Calculated properties

bare Ru(0001), reaction Ru(EtCp)2 → C14H17Ru* + H* (by C-H scission; Ru(EtCp)2 = bis(ethylcyclopentadienyl)ruthenium) at a full inhibitor layer of methoxytrimethylsilane (bound by SiMe3(OMe) → SiC4H11O* + ½ H2; 2.5 per nm²), 1.57 nm² cell, gas at 10 Pa; transition-state theory on rev-vdW-DF2//r²SCAN+rVV10 (remark: not checked against measurements; an unconfirmed saddle; assumes that the H is carried off; with estimated vibrations); log10 of the net rate per site in s⁻¹, ignoring competing reactions (150 °C): -8.7; log10 of the net rate per site in s⁻¹, ignoring competing reactions (250 °C): -7.3; log10 of the net rate per site in s⁻¹, ignoring competing reactions (350 °C): -6.4
amorphous Si3N4 with 4.3 NH2 and 4.3 NH per nm², reaction Mo(CO)6 → Mo(CO)5* + CO at a full inhibitor layer of pivalic acid (bound by tBuCOOH + NH2* → C5H9O2* + NH3; 3.4 per nm²), less one molecule per cell,, 1.16 nm² cell, gas at 10 Pa; transition-state theory on rev-vdW-DF2//r²SCAN+rVV10 (remark: not checked against measurements; its edge-sharing tetrahedra may be unusually reactive; one patch of a glass that a learned potential made; the slab has a lower form; with estimated vibrations); log10 of the net rate per site in s⁻¹, ignoring competing reactions (150 °C): -17.4; log10 of the net rate per site in s⁻¹, ignoring competing reactions (250 °C): -14.2; log10 of the net rate per site in s⁻¹, ignoring competing reactions (350 °C): -11.9
clean Cu(111) surface, reaction HfCp(NMe2)3 → Hf(C5H5)(NMe2)2* + NMe2* (HfCp(NMe2)3 = (cyclopentadienyl)tris(dimethylamido)hafnium) at a full inhibitor layer of hexanethiol (bound by HexSH → C6H13S* + ½ H2; 6.1 per nm²), 1.48 nm² periodic slab, gas held at 10 Pa; transition-state theory on rev-vdW-DF2//r²SCAN+rVV10 (remark: not checked against measurements; a surface atom is drawn up, over an unknown barrier; from a constrained structure, not a true saddle; its electronic state is in doubt; the final products' energy is unknown; with estimated vibrations); log10 of the net rate per site in s⁻¹, ignoring competing reactions (150 °C): -47.6; log10 of the net rate per site in s⁻¹, ignoring competing reactions (250 °C): -39.6; log10 of the net rate per site in s⁻¹, ignoring competing reactions (350 °C): -34.1
amorphous HfO2 with 6.7×10¹⁴ OH/cm², reaction [C6H6N]* + Hf(MeCp)2Me2 → Me* + [C6H6N]Hf(MeCp)2Me (Hf(MeCp)2Me2 = dimethylbis(methylcyclopentadienyl)hafnium) at a full inhibitor layer of aniline (bound by aniline + OH* → C6H6N* + H2O; 4.2 per nm²), less one molecule per cell,, 1.19 nm² periodic slab, gas held at 10 Pa; transition-state theory on rev-vdW-DF2//r²SCAN+rVV10 (remark: not checked against measurements; from a constrained structure, not a true saddle; one patch of a glass that a learned potential made; with estimated vibrations); log10 of the net rate per site in s⁻¹, ignoring competing reactions (150 °C): -17.8; log10 of the net rate per site in s⁻¹, ignoring competing reactions (250 °C): -15.0; log10 of the net rate per site in s⁻¹, ignoring competing reactions (350 °C): -13.1
Cl-terminated Si(100)-(2×1), one Cl per surface dimer atom, reaction Cl* + SiMe3(NMe2) → NMe2* + SiMe3Cl (SiMe3(NMe2) = (dimethylamino)trimethylsilane), 1.18 nm² periodic slab, gas held at 10 Pa; transition-state theory on r²SCAN+rVV10 (remark: this method missed its lab check on sticking probabilities; a higher saddle may lie on the way); log10 of the net rate per site in s⁻¹, ignoring competing reactions (150 °C): -22.1; log10 of the net rate per site in s⁻¹, ignoring competing reactions (250 °C): -18.7; log10 of the net rate per site in s⁻¹, ignoring competing reactions (350 °C): -16.3; log10 of the net rate per site in s⁻¹, ignoring competing reactions (450 °C): -14.6
amorphous Al2O3 with 7.2×10¹⁴ OH/cm², reaction C6H4N3* + H* → benzotriazole at a full inhibitor layer of benzotriazole (bound by benzotriazole + OH* → C6H4N3* + H2O; 3.6 per nm²), simulation cell cross-section 1.11 nm²; transition-state theory on HSE06-D3(BJ)//r²SCAN+rVV10 (remark: r2SCAN+rVV10 missed its lab check on layers' densities and losses; one patch of a glass that a learned potential made; other bonds change too; the loss may only thin the layer; the slab has a lower form); log10 of the net rate per site in s⁻¹, ignoring competing reactions (150 °C): -0.9; log10 of the net rate per site in s⁻¹, ignoring competing reactions (250 °C): 2.7; log10 of the net rate per site in s⁻¹, ignoring competing reactions (350 °C): 5.0; log10 of the net rate per site in s⁻¹, ignoring competing reactions (450 °C): 6.7
clean W(110) surface, reaction [S]* + Mo(NMe2)4 → NMe2* + [S]Mo(NMe2)3* (Mo(NMe2)4 = tetrakis(dimethylamido)molybdenum) at a full inhibitor layer of butanethiol (bound by BuSH → C4H9* + S* + ½ H2; 2.7 per nm²), 1.48 nm² periodic slab, gas held at 10 Pa; transition-state theory on optB88-vdW//r²SCAN+rVV10 (remark: not checked against measurements; from a constrained structure, not a true saddle; the product can fall back, so it assumes a further step that takes 1 s; the top may be a constrained point on the way into the layer; with estimated vibrations); log10 of the net rate per site in s⁻¹, ignoring competing reactions (150 °C): -5.4; log10 of the net rate per site in s⁻¹, ignoring competing reactions (250 °C): -7.8; log10 of the net rate per site in s⁻¹, ignoring competing reactions (350 °C): -9.4
F-terminated TiN(111) (a full F monolayer on the sites of the next N layer), reaction F* + aniline → NHPh* + HF, 0.93 nm² periodic slab, gas held at 10 Pa; transition-state theory on rev-vdW-DF2//r²SCAN+rVV10 (remark: this method missed its lab check on sticking probabilities); log10 of the net rate per site in s⁻¹, ignoring competing reactions (150 °C): -24.7; log10 of the net rate per site in s⁻¹, ignoring competing reactions (250 °C): -20.2; log10 of the net rate per site in s⁻¹, ignoring competing reactions (350 °C): -17.1; log10 of the net rate per site in s⁻¹, ignoring competing reactions (450 °C): -14.8
bare Mo(110), reaction MoOF4 → MoOF3* + F* at a full inhibitor layer of acetylacetone (enol) (bound by Hacac → C5H7O2* + ½ H2; 3.3 per nm²), 1.54 nm² cell, gas at 10 Pa; transition-state theory on r²SCAN+rVV10 (remark: not checked against measurements; each molecule is taken to wait as the bound ion; from a constrained structure, not a true saddle; other bonds change too; the adsorbed precursor is ionized, so this holds only at about one per cell; the product can fall back, so it assumes a further step that takes 1 s; the top may be a constrained point on the way into the layer; with estimated vibrations); log10 of the net rate per site in s⁻¹, ignoring competing reactions (250 °C): -2.2; log10 of the net rate per site in s⁻¹, ignoring competing reactions (400 °C): -4.2; log10 of the net rate per site in s⁻¹, ignoring competing reactions (550 °C): -5.8
amorphous SiO2 with 4.1×10¹⁴ OH/cm², reaction HCOOH → O2CH* + H* (by O-H scission, opening one of the surface's Si-O bonds), 1.45 nm² periodic slab, gas held at 10 Pa; transition-state theory on rev-vdW-DF2//r²SCAN+rVV10 (remark: this method missed its lab check on sticking probabilities; a lower path may exist; one patch of a glass that a learned potential made; the product can fall back, so it assumes a further step that takes 1 s; the slab has a lower form; with estimated vibrations); log10 of the net rate per site in s⁻¹, ignoring competing reactions (150 °C): -5.4; log10 of the net rate per site in s⁻¹, ignoring competing reactions (250 °C): -5.3; log10 of the net rate per site in s⁻¹, ignoring competing reactions (350 °C): -6.7; log10 of the net rate per site in s⁻¹, ignoring competing reactions (450 °C): -7.8
disordered RuO2 layer on Ru(0001), with 3.8 OH per nm² (a model of ruthenium's native oxide), reaction Ru(tmm)(CO)3 → C7H5O3Ru* + H* (by C-H scission; Ru(tmm)(CO)3 = tricarbonyl(trimethylenemethane)ruthenium), 1.57 nm² periodic slab, gas held at 10 Pa; transition-state theory on r²SCAN+rVV10 (remark: this method missed its lab check on sticking probabilities; a by-product's leaving isn't counted; includes a change of the surface's moments; one patch of a glass that a learned potential made; the adsorbed molecule has a nearly broken bond; the product can fall back, so it assumes a further step that takes 1 s; with estimated vibrations); log10 of the net rate per site in s⁻¹, ignoring competing reactions (150 °C): -12.2; log10 of the net rate per site in s⁻¹, ignoring competing reactions (250 °C): -12.6; log10 of the net rate per site in s⁻¹, ignoring competing reactions (350 °C): -12.8; log10 of the net rate per site in s⁻¹, ignoring competing reactions (450 °C): -13.0
bare Co(0001), reaction [C2H3O2]* + Hf(NMe2)4 → NMe2* + [C2H3O2]Hf(NMe2)3* (Hf(NMe2)4 = tetrakis(dimethylamido)hafnium) at a full inhibitor layer of acetic acid (bound by AcOH → C2H3O2* + ½ H2; 6.8 per nm²), less one molecule per cell,, 1.47 nm² cell, gas at 10 Pa; transition-state theory on r²SCAN+rVV10 (remark: not checked against measurements; an upper limit; from a constrained structure, not a true saddle; the final products' energy is unknown; the true top may be higher; with estimated vibrations); log10 of the net rate per site in s⁻¹, ignoring competing reactions (150 °C): -20.6; log10 of the net rate per site in s⁻¹, ignoring competing reactions (250 °C): -17.7; log10 of the net rate per site in s⁻¹, ignoring competing reactions (350 °C): -15.7
a-MoO3 surface (4.1 OH nm⁻²) representing the native oxide of molybdenum, reaction Hf(OtBu)4 → HfC16H36O4(H)* (in which the surface's O-H bond parts, with what it took from the surface in brackets; Hf(OtBu)4 = tetrakis(tert-butoxo)hafnium), 1.46 nm² periodic slab, gas held at 10 Pa; transition-state theory on HSE06-D3(BJ)//r²SCAN+rVV10 (remark: r2SCAN+rVV10 missed its lab check on sticking probabilities; no saddle was found; one patch of a glass that a learned potential made; the product can fall back, so it assumes a further step that takes 1 s); log10 of the net rate per site in s⁻¹, ignoring competing reactions (150 °C): 4.1; log10 of the net rate per site in s⁻¹, ignoring competing reactions (250 °C): 1.2; log10 of the net rate per site in s⁻¹, ignoring competing reactions (350 °C): -1.8; log10 of the net rate per site in s⁻¹, ignoring competing reactions (450 °C): -3.9
hydroxylated m-ZrO2(-111) surface (4.5 bridging OH/nm²), reaction O-H* + HfCl4 → O-HfCl3* + HCl at a full inhibitor layer of aniline (bound by aniline + OH* → C6H6N* + H2O; 2.3 per nm²), less one molecule per cell,, 1.33 nm² periodic slab, gas held at 10 Pa; transition-state theory on r²SCAN+rVV10 (remark: not checked against measurements; from a constrained structure, not a true saddle; the separated products may be too high; the true top may be higher; with estimated vibrations); log10 of the net rate per site in s⁻¹, ignoring competing reactions (150 °C): 2.1; log10 of the net rate per site in s⁻¹, ignoring competing reactions (250 °C): 3.9; log10 of the net rate per site in s⁻¹, ignoring competing reactions (350 °C): 4.1
amorphous TiO2 with 4.1×10¹⁴ OH/cm², reaction [C4H9S]* + MoO2Cl2 → Cl* + [C4H9S]MoO2Cl at a full inhibitor layer of butanethiol (bound by BuSH + OH* → C4H9S* + H2O; 2.7 per nm²), 1.46 nm² periodic slab, gas held at 10 Pa; transition-state theory on HSE06-D3(BJ)//r²SCAN+rVV10 (remark: not checked against measurements; in the adsorbed product the ligand only bridges to the surface; no saddle was found; one patch of a glass that a learned potential made; the products lie above the transition state; with estimated vibrations); log10 of the net rate per site in s⁻¹, ignoring competing reactions (250 °C): 3.2; log10 of the net rate per site in s⁻¹, ignoring competing reactions (400 °C): 3.9; log10 of the net rate per site in s⁻¹, ignoring competing reactions (550 °C): 4.0